Calculated properties

LDA predicts that GaAl<sub>3</sub>N<sub>4</sub> [Pm] (ordered, space group Pm, 38% unlike pairs) (remark: doubtful: it includes the strain energy of another functional's geometry) has an energy relative to the Pm order with 33% unlike pairs of -0.784 meV/atom. rev-vdW-DF2 gives Ge4SSeTe2 [P1] an energy relative to the Pm order with 33% unlike pairs of 2.171 meV/atom. HSE predicts that Cd5Hg3Te8 [Pm] (Pm order with 46% unlike pairs) (remark: doubtful: it includes the strain energy of another functional's geometry) has an energy relative to the Pm order with 33% unlike pairs of 0.681 meV/atom.